formula, symmetry, system, functional, remark, result
N_O near the a-Al₂O₃/a-InGaZn₄O₇ interface, -, "2.3 Å into the amorphous Al2O3 from interface 1, at a site bonded to 4 Al, Fermi level at the VBM of amorphous InGaZn4O7, against N2 molecules and O2 molecules", HISS, one site in one model; not checked against measurements, E_form(q = +1) 3.44 eV; E_form(q = 0) 5.59 eV; E_form(q = -1) 7.91 eV
Pd on Cu's site in amorphous Cu50Zr50, -, mean over sites, RPBE on r2SCAN geometries, not checked against measurements; a learned potential made the glass, substitution energy with bulk Pd and bulk Cu as reference states -0.89 eV
cubic diamond (C), -, "Zn_{C}, charge 0, spin 1, about C2v symmetry, nucleus: C with 4 C at 1.50 to 1.56 Å, 1.5 Å from the atom with the most spin, mean of 2 alike", HSE06 hybrid DFT, -, A_iso(¹³C) -6.30 MHz; dipolar ¹³C hyperfine coupling constant T (A∥ = a_iso + 2T) 1.29 MHz; integrated spin magnetization in the atom's Voronoi volume 0.011 electrons; s-orbital spin population in the atom's PAW sphere -0.002 electrons; site-projected net spin of p character (PAW sphere) 0.001 electrons
amorphous In-Zn-O with In:Zn = 2:1, -, "O atom (bonded to 2 In and 2 Zn; 2.90 Å from the defect) at an O vacancy holding two H (charge 0; as two H on metals; the missing O was bonded to 2 In and 2 Zn; nearest metals Zn at 2.1 Å, In at 2.3 Å, In at 2.5 Å, In at 3.0 Å and Zn at 3.3 Å)", LAK on r2SCAN geometries, "such values missed their lab check; a learned potential made the glass; includes a lasting rearrangement of the glass; the sign means little, as η is near 1", NQCC C_Q for ¹⁷O 1.40 MHz
cubic CdS, "F4̄3m, cubic", Pdᵢ, r2SCAN meta-GGA, -, palladium Bader net charge at a total defect charge of +2 0.26 e; palladium Bader net charge at a total defect charge of +1 0.13 e; palladium Bader net charge at a total defect charge of 0 -0.10 e
amorphous In-Zn oxide (In:Zn = 1:5), -, "O atom (bonded to 1 In and 3 Zn; 2.57 Å from the defect) at interstitial H (charge +1; as a hydroxyl; nearest metals Zn at 2.4 Å, Zn at 2.6 Å, Zn at 2.6 Å, Zn at 2.8 Å and Zn at 2.9 Å)", HSE06 on r2SCAN geometries, such values missed their lab check; a learned potential made the glass; includes a lasting rearrangement of the glass, NQCC C_Q for ¹⁷O 2.29 MHz
Si–N bond cleavage by H₃PO₄ together with H₃O⁺ in the silicon nitride cluster model SiH(OH)₂-NHSiH₃ in aqueous solution, -, "3 additional explicit water molecules, 1 M preassociated etchant, associative pathway", ωB97M-V/C-PCM//B3LYP-D4, this method missed its lab check, "ΔG of the reactant complex vs. separated reactants (25 °C) 20.0 kJ/mol; free energy of TS1 (Si–O formation with H transfer) relative to the isolated reactants at 25 °C 21.9 kJ/mol; relative Gibbs energy of the intermediate adduct (25 °C, separated reactants taken as zero) -5.0 kJ/mol; ΔG_TS2 relative to the free reactants (Si-N breaking, T = 25 °C) 16.3 kJ/mol; G(product complex) − G(separated reactants) at 25 °C -54.0 kJ/mol"
second intermediate in the aqueous cleavage of the Si-O bond of SiF3-OHf(OH)3 (a cluster model of a silicate of Hf) by HF, -, "3 further explicit waters, etchant at 1 mol/L, associative path; at this point: adduct", ωB97M-V/SMD//B3LYP-D4, -, Wiberg bond order between the central Si and the leaving O 0.63; partial charge on the central Si from IAO population analysis 2.06 e; partial charge on the leaving oxygen from intrinsic atomic orbital analysis -0.83 e